First-principles data

Eu-substituted m-phase ZrO2 (P21/c) with a Eu cation fraction of 12.5% and a compensating O-vacancy fraction of 3.12%, stress-free, one quasi-random Zr28Eu4O62 cell
functional: r2SCAN+rVV10
average Born effective charge of Eu: 4.04 e
average Born effective charge of Zr: 5.24 e
average Born effective charge of O: -2.63 e